Computed values

HSE06 on r2SCAN geometries run on gallium zinc oxide (amorphous, 5 Ga per 1 Zn), metal atom (of those within 4 Å) whose 1s level changes most at an O vacancy (charge +2) (remark: such values missed their lab check; a learned potential made the glass; some sites include a lasting rearrangement of the glass) finished: site-averaged magnitude of the ⁷¹Ga NMR quadrupolar coupling C_Q (28 such Ga sites) = 27.5 MHz, min abs(C_Q) of ⁷¹Ga for 28 sites with Ga as that atom = 10.5 MHz, greatest absolute value of e²qQ/h (C_Q) for ⁷¹Ga among 28 such sites occupied by gallium = 61.6 MHz, standard deviation (1σ) of the magnitude of the ⁷¹Ga quadrupolar coupling constant C_Q over 28 sites where that atom is Ga = 12.9 MHz, average absolute C_Q of ⁷¹Ga, 22 sites with 4 O neighbours = 27.3 MHz, average absolute C_Q of ⁷¹Ga, 5 sites with 5 O neighbours = 21.5 MHz
LAK on r2SCAN geometries run on indium gallium oxide (amorphous, 2 In per 1 Ga), nearest metal to an H on metal at an O vacancy holding two H (charge 0) (remark: such values missed their lab check; a learned potential made the glass; some sites aren't minima in HSE06; some sites include a lasting rearrangement of the glass) finished: site-averaged magnitude of the ⁷¹Ga NMR quadrupolar coupling C_Q (9 such Ga sites) = 18.6 MHz, min abs(C_Q) of ⁷¹Ga for 9 sites with Ga as that atom = 7.1 MHz, greatest absolute value of e²qQ/h (C_Q) for ⁷¹Ga among 9 such sites occupied by gallium = 35.4 MHz, standard deviation (1σ) of the magnitude of the ⁷¹Ga quadrupolar coupling constant C_Q over 9 sites where that atom is Ga = 8.9 MHz, mean absolute ⁷¹Ga quadrupolar coupling constant C_Q for the 5 GaO_3H_1 sites = 18.0 MHz, mean absolute ⁷¹Ga quadrupolar coupling constant C_Q for the 4 GaO_4H_1 sites = 19.4 MHz
HSE06 on r2SCAN geometries run on In-Ga-Zn oxide (amorphous, 1:3:6 metal atomic ratio), metal atom (of those within 4 Å) whose 1s level changes most at an O vacancy (charge +2) (remark: such values missed their lab check; a learned potential made the glass; most sites include a lasting rearrangement of the glass) finished: site-averaged magnitude of the ⁷¹Ga NMR quadrupolar coupling C_Q (7 such Ga sites) = 31.0 MHz, min abs(C_Q) of ⁷¹Ga for 7 sites with Ga as that atom = 16.5 MHz, greatest absolute value of e²qQ/h (C_Q) for ⁷¹Ga among 7 such sites occupied by gallium = 69.3 MHz, standard deviation (1σ) of the magnitude of the ⁷¹Ga quadrupolar coupling constant C_Q over 7 sites where that atom is Ga = 17.9 MHz
LAK on r2SCAN geometries run on In-Ga-Zn oxide (amorphous, 2:3:1 metal atomic ratio), nearest metal to an H on metal at an O vacancy holding one H (charge -1; with two electrons trapped on metals) (remark: such values missed their lab check; a learned potential made the glass; most sites may ionize in a larger cell; some sites aren't minima in HSE06; some sites include a lasting rearrangement of the glass; most sites are probably less stable than at charge +1) finished: site-averaged magnitude of the ⁷¹Ga NMR quadrupolar coupling C_Q (21 such Ga sites) = 21.7 MHz, min abs(C_Q) of ⁷¹Ga for 21 sites with Ga as that atom = 7.8 MHz, greatest absolute value of e²qQ/h (C_Q) for ⁷¹Ga among 21 such sites occupied by gallium = 37.7 MHz, standard deviation (1σ) of the magnitude of the ⁷¹Ga quadrupolar coupling constant C_Q over 21 sites where that atom is Ga = 8.5 MHz, mean absolute ⁷¹Ga quadrupolar coupling constant C_Q for the 11 GaO_3H_1 sites = 24.9 MHz, mean absolute ⁷¹Ga quadrupolar coupling constant C_Q for the 10 GaO_4H_1 sites = 18.3 MHz
HSE06 on r2SCAN geometries run on gallium zinc oxide (amorphous, 1 Ga per 1 Zn), nearest metal to an H on metal at an O vacancy holding two H (charge 0) (remark: such values missed their lab check; a learned potential made the glass; some sites include a lasting rearrangement of the glass) finished: greatest absolute value of e²qQ/h (C_Q) for ⁷¹Ga among 9 such sites occupied by gallium = 33.1 MHz, standard deviation (1σ) of the magnitude of the ⁷¹Ga quadrupolar coupling constant C_Q over 9 sites where that atom is Ga = 7.4 MHz, mean absolute ⁷¹Ga quadrupolar coupling constant C_Q for the 6 GaO_3H_1 sites = 21.0 MHz, mean absolute ⁷¹Ga quadrupolar coupling constant C_Q for the 3 GaO_4H_1 sites = 19.6 MHz
r²SCAN run on amorphous In-Ga-Zn oxide (In:Ga:Zn = 4:1:1), metal atom (of those within 4 Å) whose 1s level changes most at interstitial H (charge +1) (remark: such values missed their lab check; a learned potential made the glass; some sites aren't minima in HSE06; some sites include a lasting rearrangement of the glass) finished: site-averaged magnitude of the ⁷¹Ga NMR quadrupolar coupling C_Q (4 such Ga sites) = 22.3 MHz, min abs(C_Q) of ⁷¹Ga for 4 sites with Ga as that atom = 17.5 MHz, greatest absolute value of e²qQ/h (C_Q) for ⁷¹Ga among 4 such sites occupied by gallium = 27.5 MHz, standard deviation (1σ) of the magnitude of the ⁷¹Ga quadrupolar coupling constant C_Q over 4 sites where that atom is Ga = 4.3 MHz
HSE06 on r2SCAN geometries run on In-Ga-Zn oxide (amorphous, 4:2:3 metal atomic ratio), metal with a share of the trapped electrons at an O vacancy (charge 0) (remark: such values missed their lab check; a learned potential made the glass; some sites may ionize in a larger cell) finished: site-averaged magnitude of the ⁷¹Ga NMR quadrupolar coupling C_Q (11 such Ga sites) = 18.4 MHz, min abs(C_Q) of ⁷¹Ga for 11 sites with Ga as that atom = 10.3 MHz, greatest absolute value of e²qQ/h (C_Q) for ⁷¹Ga among 11 such sites occupied by gallium = 27.1 MHz, standard deviation (1σ) of the magnitude of the ⁷¹Ga quadrupolar coupling constant C_Q over 11 sites where that atom is Ga = 6.2 MHz